Simulation summary

Formula  Symmetry  Case  Functional  Remark  Result
tetragonal Mg-La-Y compound MgLa2Y  P4mm, no. 99  V(La) (q = 0) (next to 8 La and 4 Mg), 32 atoms/cell  r2SCAN+SOC  -  mean density of states in a window of roughly ±0.4 eV centred on E_F 1.187 states/eV per atom
tetragonal Ta-Ru-Rh-Al compound TaRu2RhAl2  P4mm, no. 99  Rh(Ru) (q = 0) (site 2 of 4), 48-atom supercell, referenced to the pure elements  PET-MAD-S 1.6 (machine-learned potential)  -  energy of formation -0.30 eV
monoclinic potassium lithium magnesium oxide KLiMgO2  C2/m, no. 12  -  rMGGAC  -  computed direct gap E_g,dir 4.628 eV
Ta16Ru2C9  C2/m  close pair  HSE06  -  mean density of states in a window of roughly ±0.4 eV centred on E_F 0.322 states/eV per atom
WVO4  Pmn21  -  r²SCAN  -  mean atomic volume 10.6 A^3/atom
matlockite-type GdOCl  -  S(Cl), 1 in every 8 substituted  HSE06  -  computed widest band gap in the vicinity of the Fermi level 3.651 eV; computed E_gap (HOMO-LUMO) 1.725 eV; net magnetic moment of the simulation cell (spin only) 57 Bohr magnetons; largest atomic spin magnetic moment 6.934 Bohr magnetons
cubic platinum bismuth selenide Pt3Bi2Se2  I213, no. 199  Te(Se), 1 in every 8 substituted  TM  doubtful: it includes the strain energy of another functional's geometry  substitutional energy 0.10 eV
MgNb3O8  Cm  -  PBEsol+DMFT  -  largest long-lived d-shell local moment in the paramagnetic state 0.128 Bohr magnetons; highest instantaneous on-site magnetic moment of the d electrons 1.407 Bohr magnetons
trigonal calcium lead iodide Ca2PbI6  P-31m, no. 162  2D slab, 1 ML  vdW-DF3-opt1  -  electron band mass 0.77 m₀
K2NaSbO4  I-4  (100) surface, 9.2 Å film  r²SCAN  -  computed direct gap E_g,dir 3.234 eV
trigonal GaIn5AsSb5  P3m1, no. 156  Te(As), 1 in every 4 substituted  r²SCAN  -  a-axis lattice constant 4.558 Å; c-axis length 22.38 Å; avg. dopant–NN distance (4 neighbors) 2.962 Å; volume change per atom 1.506 %
tetragonal sodium silver chloride NaAg2Cl3  I4/mmm, no. 139  (100) facet, 3.9 Å thick  GGA-PBEsol  -  surface energy σ 0.29 J m-2
monoclinic chromium gold selenide CrAuSe4  P2/m, no. 10  -  r2SCAN+rVV10  -  largest atomic spin magnetic moment 2.989 Bohr magnetons
rhombohedral zirconium molybdenum nitride Zr3Mo3N4  R32, no. 155  Hf(Zr), 1 in every 12 substituted  HSE06  -  mean density of states in a window of roughly ±0.4 eV centred on E_F 0.371 states/eV per atom
Co3NiPt4  P1  -  HISS  -  magnetic moment per atom 1.12 μB/atom
tetragonal praseodymium ruthenium germanide PrRuGe  P4/nmm, no. 129  -  PET-OMat-S (machine-learned potential)  -  mean atomic volume 21.7 A^3/atom